{"formula": "LaAuInGa₂", "sg": "C2", "xc": "HSE06 hybrid DFT", "atomic volume [Å³/atom]": 22.2}
{"formula": "LaPbSbO₆", "sg": "P312", "xc": "r2SCAN meta-GGA", "atomic volume [Å³/atom]": 14.9}
{"formula": "BaRhSi₃", "sg": "I4mm", "xc": "HISS+SOC", "atomic volume [Å³/atom]": 18.9}
{"formula": "NaBaLaWO₆", "sg": "F-43m", "xc": "DFT-LDA", "atomic volume [Å³/atom]": 15.2}